Simulation summary

With HSE, we obtain for Ca2Ti2SnSiO10 (space group C2) (remark: doubtful: the cell and its end members may not have kept one structure) a mixing energy relative to CaTiSiO5 and CaTiSnO5 in the C2/c structure of 13.66 meV/atom.